Simulation summary

orthorhombic RhW₃ (space group Immm) | PBEsol+DMFT | largest persistent d-electron local moment in the paramagnet 0.111 μB | largest instantaneous d-shell magnetic moment 1.286 μB | mass enhancement m*/m 1.052
HgZn7S6Te2 (space group P3m1), +2% biaxial strain in the (0001) plane | PET-OMat-S+D3(BJ) (machine-learned potential) | mean atomic volume 22.9 Å3/atom